With PET-OMat-S (machine-learned potential), we obtain for PtWTe₄ in P-3m1 (remark: doubtful: it relaxed to a cell whose proportions differ from the given one's by over 8%) a shear modulus (Hill average) of 8.49 GPa, a Young's modulus (Hill average) of 22.29 GPa, an elastic constant C11 of 73.71 GPa, an elastic constant C12 of 36.72 GPa, an elastic constant C13 of 14.39 GPa and an elastic constant C33 of 8.70 GPa.
Calculations on Sn2Ge2SSe3 in Pm with r²SCAN+rVV10 yield a lattice constant a of 4.571 Å, a lattice constant b of 3.912 Å, a lattice constant c of 11.16 Å, a density of 5.423 g/cm³, a mean distance to the nearest neighbour of 2.580 Å and a β of the conventional cell of 90.02 °.
With PBEsol, we obtain for CoMoSi₄ in R-3m a formation energy of -0.3 eV per atom.
Calculations on SnPb₃O₄ in I4mm with LDA yield a volume of 19 Å³ per atom.
With MACE-MPA-0 (machine-learned potential), we obtain for SnBaO₂Te in P4/mmm a formation energy of -1.2 eV per atom.
Calculations on Nb₄CN₂ in I4/mmm with SevenNet-0 (machine-learned potential) yield a lowest optical phonon at the zone centre (negative if imaginary) of 49.27 cm⁻¹.
Calculations on a two-dimensional structure of GeSb₂Te₄ with MS2 yield a calculated band gap of 0.4 eV.
In the lab, TiO2 (I41/amd) shows a band gap of 3.23 eV (anatase). Calculations on anatase TiO2 in I41/amd with TASK yield a calculated band gap of 3.0 eV.
In the lab, AlSb (sphalerite, F-43m) shows a band gap of 1.6 eV (298 K). With HSE06@PBE, we obtain for wurtzite AlSb in P6₃mc a calculated band gap of 1.6 eV.
Calculations on CdMnTe2 in Pm with PBEsol yield a net magnetic moment of 0.0 μB per atom.
Calculations on SnSiC₂ in Pmm2 with PBEsol yield a volume of 15 Å³ per atom.
With HSE06@PBE, we obtain for Sr₂NBr in R-3m (using the Sr₂NCl cell parameters) a calculated band gap of 3.0 eV.